amorphous Al2O3–La2O3 (60 mol% Al2O3, 40 mol% La2O3); r²SCAN+rVV10 (remark: a learned potential made the glass); mass density: 4.700 g cm⁻³; Young's modulus E: 105 GPa; average number of nearest neighbors per cation: 5.47; mean bond distance: 2.174 Å; energy of formation from the elements: -3.48 eV per atom
amorphous (Al2O3)0.471(ZrO2)0.279(HfO2)0.25; r²SCAN+rVV10 (remark: a learned potential made the glass); mass density: 5.067 g cm⁻³; Young's modulus E: 163 GPa; average number of nearest neighbors per cation: 5.35; mean bond distance: 1.948 Å; energy of formation from the elements: -3.41 eV per atom
amorphous Al2O3–Y2O3 (68 mol% Al2O3, 32 mol% Y2O3); r²SCAN+rVV10 (remark: a learned potential made the glass); mass density: 3.904 g cm⁻³; Young's modulus E: 127 GPa; average number of nearest neighbors per cation: 5.12; mean bond distance: 2.008 Å; energy of formation from the elements: -3.44 eV per atom
amorphous Si0.41Al0.3La0.29ON0.47; r²SCAN+rVV10 (remark: a learned potential made the glass); mass density: 4.136 g cm⁻³; Young's modulus E: 106 GPa; average number of nearest neighbors per cation: 4.86; mean bond distance: 2.067 Å; energy of formation from the elements: -2.66 eV per atom
amorphous Si0.87Ti0.07Mg0.06O0.99N0.63; a learned potential; mass density: 2.696 g cm⁻³; atom density: 78.94 atoms/nm³; coordination number averaged over all cations: 4.084
amorphous Fe68Co16Y5P11 (at.%); r2SCAN (remark: a learned potential made the glass); mass density: 7.214 g cm⁻³; mean bond distance: 2.617 Å; energy of formation from the elements: -0.0748 eV per atom
amorphous Fe74Si16B10 (at.%); r2SCAN (remark: a learned potential made the glass); mass density: 6.935 g cm⁻³; mean coordination number: 12.2; mean bond distance: 2.519 Å; energy of formation from the elements: -0.0489 eV per atom
amorphous Al0.71Hf0.29O1.39N0.17; r²SCAN+rVV10 (remark: a learned potential made the glass); mass density: 5.407 g cm⁻³; Young's modulus E: 154 GPa; average number of nearest neighbors per cation: 5.00; mean bond distance: 1.927 Å; energy of formation from the elements: -3.12 eV per atom
amorphous Si0.61Al0.39O1.38N0.28; r²SCAN+rVV10 (remark: a learned potential made the glass); mass density: 2.633 g cm⁻³; Young's modulus E: 113 GPa; average number of nearest neighbors per cation: 4.13; mean bond distance: 1.715 Å; energy of formation from the elements: -2.64 eV per atom
amorphous Ta39Zr38Hf23 oxide; r²SCAN+rVV10 (remark: a learned potential made the glass); mass density: 7.321 g cm⁻³; Young's modulus E: 116 GPa; average number of nearest neighbors per cation: 6.20; mean bond distance: 2.066 Å; energy of formation from the elements: -3.40 eV per atom
amorphous GeO2–SiO2 (59 mol% GeO2, 41 mol% SiO2); r²SCAN+rVV10 (remark: a learned potential made the glass); mass density: 3.083 g cm⁻³; Young's modulus E: 50.3 GPa; average number of nearest neighbors per cation: 4.04; mean bond distance: 1.698 Å; energy of formation from the elements: -2.22 eV per atom
amorphous Hf71Si16Zr13 oxide; r²SCAN+rVV10 (remark: a learned potential made the glass); mass density: 7.645 g cm⁻³; Young's modulus E: 120 GPa; average number of nearest neighbors per cation: 5.91; mean bond distance: 2.054 Å; energy of formation from the elements: -3.57 eV per atom
amorphous (Al2O3)0.399(ZrO2)0.308(SiO2)0.294; r²SCAN+rVV10 (remark: a learned potential made the glass); mass density: 3.586 g cm⁻³; Young's modulus E: 128 GPa; average number of nearest neighbors per cation: 4.89; mean bond distance: 1.877 Å; energy of formation from the elements: -3.24 eV per atom
amorphous La2O3–Sc2O3–Al2O3 (47 mol% La2O3, 30 mol% Sc2O3, 23 mol% Al2O3); r²SCAN+rVV10 (remark: a learned potential made the glass); mass density: 5.088 g cm⁻³; Young's modulus E: 100 GPa; average number of nearest neighbors per cation: 5.90; mean bond distance: 2.255 Å; energy of formation from the elements: -3.63 eV per atom
amorphous Al62Zr21La17 oxide; r²SCAN+rVV10 (remark: a learned potential made the glass); mass density: 4.319 g cm⁻³; Young's modulus E: 117 GPa; average number of nearest neighbors per cation: 5.23; mean bond distance: 2.037 Å; energy of formation from the elements: -3.42 eV per atom
amorphous Si0.63Al0.37O0.51N0.87; r²SCAN+rVV10 (remark: a learned potential made the glass); mass density: 3.011 g cm⁻³; Young's modulus E: 206 GPa; average number of nearest neighbors per cation: 4.14; mean bond distance: 1.771 Å; energy of formation from the elements: -1.80 eV per atom
amorphous (Ta2O5)0.333(PbO)0.413(HfO2)0.253; r²SCAN+rVV10 (remark: a learned potential made the glass); mass density: 8.230 g cm⁻³; Young's modulus E: 69.1 GPa; average number of nearest neighbors per cation: 5.72; mean bond distance: 2.153 Å; energy of formation from the elements: -2.83 eV per atom
amorphous Si17As6Te20Se57 (at.%); r²SCAN+rVV10 (remark: a learned potential made the glass); mass density: 4.193 g cm⁻³; Young's modulus E: 15.7 GPa; mean coordination number: 2.44; mean bond distance: 2.411 Å; energy of formation from the elements: -0.179 eV per atom
amorphous Si0.73Al0.27O0.54N0.88; r²SCAN+rVV10 (remark: a learned potential made the glass); mass density: 2.889 g cm⁻³; Young's modulus E: 180 GPa; average number of nearest neighbors per cation: 4.07; mean bond distance: 1.750 Å; energy of formation from the elements: -1.78 eV per atom
amorphous Ni60Co23B17 (at.%); r2SCAN (remark: a learned potential made the glass); mass density: 8.483 g cm⁻³; mean coordination number: 11.9; mean bond distance: 2.397 Å; energy of formation from the elements: 0.000699 eV per atom
amorphous (Ta2O5)0.418(TiO2)0.582; r²SCAN+rVV10 (remark: a learned potential made the glass); mass density: 6.444 g cm⁻³; Young's modulus E: 104 GPa; average number of nearest neighbors per cation: 5.72; mean bond distance: 1.957 Å; energy of formation from the elements: -3.12 eV per atom
amorphous Ge21Sb13Te66 (at.%); r²SCAN+rVV10 (remark: a learned potential made the glass); mass density: 5.572 g cm⁻³; Young's modulus E: 20.9 GPa; mean coordination number: 2.67; mean bond distance: 2.758 Å; energy of formation from the elements: 0.0406 eV per atom
amorphous (SiO2)0.773(B2O3)0.117(P2O5)0.061(La2O3)0.049; r²SCAN+rVV10 (remark: a learned potential made the glass); mass density: 2.535 g cm⁻³; Young's modulus E: 50.1 GPa; average number of nearest neighbors per cation: 3.97; mean bond distance: 1.670 Å; energy of formation from the elements: -2.88 eV per atom
amorphous Ge26Te40Se34; r²SCAN+rVV10 (remark: a learned potential made the glass); mass density: 4.841 g cm⁻³; Young's modulus E: 17.2 GPa; mean coordination number: 2.55; mean bond distance: 2.526 Å; energy of formation from the elements: -0.0688 eV per atom